## white tin (Sn), -1.2% uniaxial deformation along [100]
DFT (r2SCAN) results
c lattice constant: 3.195 Å
density: 7.167 g/cm^3
mean NN distance: 3.043 Å
shortest bond length from Sn to its first coordination sphere: 3.043 Å
longest Sn–neighbour distance in the first coordination sphere: 3.195 Å
mean lateral strain ε$_{lat}$: 0.500 %
lab value: unstrained Sn (β (white), I41/amd): density 7.31 g/cm³ (293 K); unstrained Sn (β, I41/amd): a = 5.83, c = 3.18 Å